First-principles data

NbV5Mo2 (space group I4/mmm), neutral V vacancy (next to 8 V), 32-atom cell, from the pure elements | PBEsol | formation energy: 3.06 eV
RbAuF6 (space group R-3), neutral F vacancy, 24-atom cell, from the pure elements | SevenNet-0 (machine-learned potential) | formation energy: 1.04 eV
Ti3TaGe2Si6 (space group C222), neutral Ti vacancy (next to 4 Ge and 6 Si), 48-atom cell, from the pure elements | r2SCAN+D3(BJ)-ATM+SOC | formation energy: 3.71 eV
Nb<sub>4</sub>B<sub>2</sub>SnGe (space group P-6m2, No. 187), Sn<sub>Ge</sub> (q = 0) center, 32-atom cell, from the pure elements | r²SCAN | formation energy: 0.88 eV
CdAt<sub>2</sub>, V<sub>Cd</sub> (q = 0) center in a sheet, 36-atom cell, At-rich | r²SCAN | formation energy: 0.86 eV
BiIn<sub>3</sub>Te<sub>6</sub>, V<sub>Te</sub> (q = 0) center (site 4 of 6) in a sheet, 40-atom cell, from the pure elements | LDA (remark: doubtful: it includes the strain energy of another functional's geometry) | formation energy: 1.20 eV
BaCu<sub>3</sub>S<sub>3</sub> (space group R-3, No. 148), S<sub>Cu</sub> (q = 0) center, 28-atom cell, from the pure elements | PBEsol | formation energy: 1.78 eV
In<sub>2</sub>Ga<sub>6</sub>Se<sub>7</sub>S (space group P3m1, No. 156), V<sub>Se</sub> (q = 0) center (site 3 of 7), 48-atom cell, from the pure elements | rVV10 | formation energy: 2.67 eV
BiIn2Sb3Te9 (space group P1), neutral Te vacancy (site 7 of 9), 30-atom cell, from the pure elements | HSE06+D3(BJ) (remark: doubtful: it includes the strain energy of another functional's geometry) | formation energy: 1.93 eV
Ca<sub>2</sub>PdCuAl<sub>4</sub> (space group Amm2, No. 38), V<sub>Ca</sub> (q = 0) center (next to 10 Al and 3 Pd), 32-atom cell, from the pure elements | PBEsol | formation energy: 2.63 eV
Hf<sub>3</sub>S<sub>4</sub>Te<sub>2</sub> (space group P-3m1, No. 164), V<sub>Te</sub> (q = 0) center, 36-atom cell, from the pure elements | PET-OMAD-S (machine-learned potential) (remark: doubtful: it includes the strain energy of another functional's geometry) | formation energy: 2.70 eV
YSc<sub>3</sub>In<sub>2</sub>N<sub>6</sub> (space group Amm2, No. 38), V<sub>N</sub> (q = 0) center (next to 2 In, 3 Sc and 1 Y), 24-atom cell, from the pure elements | r²SCAN | formation energy: 2.79 eV
TiCo<sub>4</sub>Cu (space group F-43m, No. 216), Ti<sub>Cu</sub> (q = 0) center, 24-atom cell, from the pure elements | r2SCAN+rVV10 (remark: doubtful) | formation energy: -1.16 eV
Ti3Ta3Si4 (space group C2), neutral Ti-on-Ta antisite (6-fold site), 30-atom cell, from the pure elements | SG4 (remark: doubtful: it includes the strain energy of another functional's geometry) | formation energy: -0.28 eV
ZrTe3, neutral Te vacancy (next to 4 Zr) in a sheet, 32-atom cell, Te-rich | r2SCAN+SOC (remark: doubtful: it includes the strain energy of another functional's geometry) | formation energy: 1.83 eV
Hf<sub>3</sub>Rh<sub>4</sub>In (space group R-3m, No. 166), V<sub>Rh</sub> (q = 0) center (8-fold site), 32-atom cell, from the pure elements | r2SCAN+SOC (remark: doubtful: it includes the strain energy of another functional's geometry) | formation energy: 1.52 eV